Calculated properties

| Formula | Space group | System | Theory | Remark | Result |
|---|---|---|---|---|---|
| AsGeNb | P4/nmm | (100) slab, 8.9-Å-thick slab | r²SCAN | - | electronic DOS in a window of about ±0.2 eV centered on the Fermi energy 0.463 states/eV per atom |
| MoRu2 | - | (0001) film, about 13 Å thick, with Fe for the outermost Ru | r²SCAN | - | electronic DOS in a window of about ±0.2 eV centered on the Fermi energy 1.220 states/eV per atom; spin polarization near E<sub>F</sub> -53.65 %; largest local magnetic moment (spin contribution) 3.059 μB |
| AlSc<sub>2</sub>Zn<sub>3</sub> | P6<sub>3</sub>/mmc | (10-10) slab, 4.5-Å-thick slab | MS-B86bl | - | electronic DOS in a window of about ±0.2 eV centered on the Fermi energy 0.986 states/eV per atom |
| Mo<sub>3</sub>Si<sub>2</sub>V<sub>3</sub> | R32 | (10-10) slab, 5.8-Å-thick slab | HSE | - | electronic DOS in a window of about ±0.2 eV centered on the Fermi energy 0.537 states/eV per atom |
| NiRu<sub>5</sub> | R32 | (10-10) slab, 5.3-Å-thick slab | GGA-PBEsol | - | electronic DOS in a window of about ±0.2 eV centered on the Fermi energy 1.633 states/eV per atom |
| Pt<sub>3</sub>Si<sub>2</sub>Sr | P6<sub>3</sub>/mmc | (10-10) slab, 10.9-Å-thick slab | r²SCAN | - | electronic DOS in a window of about ±0.2 eV centered on the Fermi energy 0.488 states/eV per atom |
| CGe<sub>2</sub>Mn<sub>2</sub>Zr<sub>2</sub> | I4/mmm | (100) slab, 3.8-Å-thick slab | HSE03 | - | electronic DOS in a window of about ±0.2 eV centered on the Fermi energy 0.420 states/eV per atom; spin polarization near E<sub>F</sub> 25.62 %; largest local magnetic moment (spin contribution) 4.301 μB |
| Mo<sub>3</sub>TaTi | Fmm2 | (110) slab, 10.4-Å-thick slab | r²SCAN | doubtful: the average over energy may be far from the value at the Fermi level itself, and can even change the other way | electronic DOS in a window of about ±0.2 eV centered on the Fermi energy 0.942 states/eV per atom |
| CoNi<sub>3</sub>Pt | I4mm | (110) slab, 7.3-Å-thick slab | r²SCAN | - | electronic DOS in a window of about ±0.2 eV centered on the Fermi energy 1.081 states/eV per atom; spin polarization near E<sub>F</sub> -66.73 %; largest local magnetic moment (spin contribution) 2.087 μB |
| AuPdSn | I4mm | (110) slab, 15.0-Å-thick slab | r2SCAN+SOC | - | electronic DOS in a window of about ±0.2 eV centered on the Fermi energy 0.321 states/eV per atom |
| titanium monosulfide | P6<sub>3</sub>/mmc | (11-20) slab, 8.0-Å-thick slab | GGA-PBEsol | - | electronic DOS in a window of about ±0.2 eV centered on the Fermi energy 0.816 states/eV per atom |
| Ni2GaP | P21/c | (010) surface, 8.4 Å film | r²SCAN | - | electronic DOS in a window of about ±0.2 eV centered on the Fermi energy 0.551 states/eV per atom |
| CaZn | R-3m | (11-20) slab, 10.9-Å-thick slab | r²SCAN | - | electronic DOS in a window of about ±0.2 eV centered on the Fermi energy 0.912 states/eV per atom |
| BiPd<sub>4</sub>Pt | C2/m | (010) slab, 8.5-Å-thick slab | r²SCAN | - | electronic DOS in a window of about ±0.2 eV centered on the Fermi energy 0.838 states/eV per atom |
| Ir<sub>2</sub>Ti<sub>2</sub>Y | I4/mmm | (100) slab, 8.4-Å-thick slab | MVS | - | electronic DOS in a window of about ±0.2 eV centered on the Fermi energy 1.106 states/eV per atom |
| SiV<sub>5</sub> | Cmmm | (100) slab, 4.1-Å-thick slab | MVS | - | electronic DOS in a window of about ±0.2 eV centered on the Fermi energy 1.213 states/eV per atom |